Simulation summary

When a Fe$_{\mathrm{Mo}}$ center in intermetallic TiTaMoRh (F$\bar{4}$3m, cubic) (1/8 substitution) is calculated with HSE06 (remark: doubtful), the net spin moment of the cell is 1.86 μB and the largest spin moment on one atom is 2.526 μB.
When a P$_{\mathrm{S}}$ center in Ag$_2$Cu$_2$TiS$_4$ (silver copper titanium sulfide) (I$\bar{4}$2m, tetragonal) (1/16 substitution) is calculated with PBEsol (remark: doubtful: the moment doesn't fit the electron count, so bands are partly filled on this k-mesh), the net spin moment of the cell is 0.549 μB and the largest spin moment on one atom is 0.071 μB.
We ran r2SCAN+rVV10 on F substituting for O (site 1 of 3) in RbScCr2O8 (C2/m) (1 in 24) and found that its net spin moment of the cell is 1 μB and its largest spin moment on one atom is 0.784 μB.
We ran PBEsol on a P$_{\mathrm{O}}$ center in Ba$_2$RuInO$_6$ (barium ruthenium indium oxide) (Fm$\bar{3}$m, cubic) (1/18 substitution) (remark: not the ground state; doubtful: the moment doesn't fit the electron count, so bands are partly filled on this k-mesh) and found that its net spin moment of the cell is 7.863 μB and its largest spin moment on one atom is 1.573 μB.
When an I$_{\mathrm{S}}$ center (site 2 of 3) in wurtzite-stannite Cu$_2$ZnSiS$_4$ (1/16 substitution) is calculated with r2SCAN+D4, the net spin moment of the cell is 1 μB and the largest spin moment on one atom is 0.250 μB.
We ran BEEF-vdW on a neutral Vac$_{\mathrm{F}}$ center in CsNa$_2$H$_2$F (Immm, orthorhombic) (simulation box of 30 atoms) and found that its net spin moment of the cell is 1 μB and its largest spin moment on one atom is 0.025 μB.
When a neutral Vac$_{\mathrm{Ni}}$ center (site 1 of 3) in intermetallic CrRh$_2$Ni$_5$ (Pbam, orthorhombic) (simulation box of 32 atoms) is calculated with r2SCAN (remark: doubtful: the cells may be in different spin or electronic states, so their differences needn't come from the stated change), the net spin moment of the cell is 20.18 μB.
We ran r2SCAN on In-site vanadium in corundum-type In$_2$O$_3$ (R$\bar{3}$c, rhombohedral) (1/16 substitution) and found that its net spin moment of the cell is 1.926 μB and its largest spin moment on one atom is 1.602 μB.
We ran vdW-DF2 on Ge substituting for P in chalcopyrite MgSiP2 (I-42d) (1 in 20) and found that its net spin moment of the cell is 0.999 μB and its largest spin moment on one atom is 0.262 μB.
We ran PBEsol on a neutral Vac$_{\mathrm{Al}}$ center (site 5 of 6) in Al$_6$PAs$_3$Sb$_2$ (P3m1, trigonal) (simulation box of 48 atoms) (remark: doubtful) and found that its net spin moment of the cell is 0.323 μB and its largest spin moment on one atom is 0.022 μB.
We ran LDA on Pt substituting for Bi (7-fold site) in BiNbO4 (P-1) (25% Pt) and found that its net spin moment of the cell is 0.999 μB and its largest spin moment on one atom is 0.469 μB.
We ran r2SCAN+rVV10 on a neutral F$_{\mathrm{i}}$ center in wurtzstannite Cu$_2$MnGeSe$_4$ (simulation box of 32 atoms) and found that its net spin moment of the cell is 19 μB and its largest spin moment on one atom is 4.359 μB.